DFT results

Within HSE06+SOC, the GaN/AlGaN (75% Al) interface, coherently strained to (0001)-oriented GaN (remark: this method failed a lab check: barrier for holes) is found to have a hole barrier from the first layer into the second of 0.426 eV.
Within r²SCAN+rVV10, cubic Cu(111)/cubic PbF2(111) (remark: this method failed a lab check: work of separation) is found to have a work of separation of 0.632 J/m².
Fe2MnSi in Fm-3m was studied in r2SCAN meta-GGA, where its strain at the best match to MgO(001) that keeps its symmetry equals 6.8 %, its smallest cell that fits MgO(001) within 2% equals 80 Å², its strain at the best simple match to MgO(001) that keeps its symmetry equals 6.8 % and its strain at the best simple match to MgO(001) equals 6.8 %.
Within r²SCAN+rVV10, cubic Pt(111)/rhombohedral MgCN2(01-12) is found to have a shortest distance across of 2.16 Å and an interface dipole of 1.39 eV.
Within r²SCAN+rVV10, Fm-3m Ni(111) on F-43m GaN(111)A (remark: this method failed a lab check: work of separation) is found to have a work of separation of 3.47 J/m².
Within r²SCAN+rVV10, tetragonal AgGaTe2(101)/orthorhombic CaSO4(001), lattice match 2 is found to have a work of separation of 0.182 J/m², a shortest distance across of 2.66 Å and an interface dipole of 0.0368 eV.
Within r²SCAN+rVV10, R-3m CdCN2(01-12) on R-3c Al2O3(01-12) is found to have a work of separation of 0.974 J/m², a shortest distance across of 1.98 Å and an interface dipole of -0.651 eV.
Within r2SCAN meta-GGA, Sc2FeSi2 in No. 12 is found to have a largest atomic moment of 1.90 μB, a magnetisation of 0.00 T, a size of the spin polarisation at Fermi level of 0.00 % and a lead of parallel spins over the best other order of -69 meV per magnetic atom.
cubic NdMg2(110)/SiC(110) (F-43m) was studied in r²SCAN+rVV10, where its shortest distance across equals 2.36 Å and its interface dipole equals -1.99 eV.
Within r2SCAN meta-GGA, a film of Ag on AlAs(110) is found to have an interface energy of 1.00 J/m².
Within r²SCAN+rVV10, orthorhombic SrCO3(101)/orthorhombic Cd2GeAs4(001) is found to have a work of separation of 0.270 J/m², a shortest distance across of 2.23 Å and an interface dipole of -0.651 eV.
cubic Pt(110)/tetragonal CuInS2(110) was studied in r²SCAN+rVV10 (remark: this method failed a lab check: work of separation), where its work of separation equals 2.35 J/m².
When Pd on TiO2 is measured, the Schottky barrier for electrons is 0.67 eV (initial value in air, before hydrogen exposure). Within r²SCAN+rVV10 with HSE06 band edges, Pd(111) on TiO2(101) (rutile structure) is found to have an electron barrier of 0.817 eV.
Within r²SCAN+rVV10, Pnma LaYO3(100) on I-42m Cu2CdGeSe4(001) is found to have a work of separation of 0.762 J/m², a shortest distance across of 1.94 Å and an interface dipole of -1.08 eV.
tetragonal ZrO2(101)/monoclinic LuTaO4(11-1) was studied in r²SCAN+rVV10, where its work of separation equals 2.47 J/m², its shortest distance across equals 1.97 Å and its interface dipole equals 0.183 eV.
Within r²SCAN+rVV10 with HSE06 band edges, cubic CsAu(100) with a cubic TiN(100) overlayer (remark: this method failed a lab check: a barrier's change between two metals on one substrate) is found to have an electron barrier of -0.227 eV and a hole barrier of 1.30 eV.
Fd-3m Si(100) on P4/nmm Ba2OTe(001) was studied in r²SCAN+rVV10, where its work of separation equals 0.759 J/m², its shortest distance across equals 2.69 Å and its interface dipole equals 1.88 eV.
Within r²SCAN+rVV10 with HSE06 band edges, a film of hexagonal BaNiO3(10-10) on trigonal GeO2(10-10) is found to have a valence offset (film less substrate) of 0.675 eV and a conduction offset (film less substrate) of -1.56 eV.
cubic Li(110)/cubic PrH2(111) was studied in r²SCAN+rVV10, where its work of separation equals 0.944 J/m², its shortest distance across equals 1.85 Å and its contact potential equals 0.460 eV.
a Bi2Te3/PtSTe heterobilayer was studied in HSE06 with r²SCAN's spin-orbit shift (remark: unreliable, as it has next to no gap), where its theoretical lower sheet's gap equals 1.23 eV.
Within r²SCAN+rVV10, cubic PbS(100)/hexagonal InGaO3(11-20) is found to have a work of separation of 1.38 J/m², a shortest distance across of 2.42 Å and an interface dipole of -0.199 eV.
Within r²SCAN+rVV10 with HSE06 band edges, Co(0001) on SrHfO3(001) (orthorhombic perovskite structure) is found to have an electron barrier of 2.12 eV.
a film of orthorhombic CdP2(100) on hexagonal MoS2(0001) was studied in r²SCAN+rVV10 with HSE06 band edges, where its valence offset (film less substrate) equals 0.541 eV and its conduction offset (film less substrate) equals 1.21 eV.
Fm-3m TiN(100) on I4/mmm WSi2(101), fit 4 was studied in r²SCAN+rVV10, where its work of separation equals 1.72 J/m², its shortest distance across equals 1.93 Å and its contact potential equals -2.35 eV.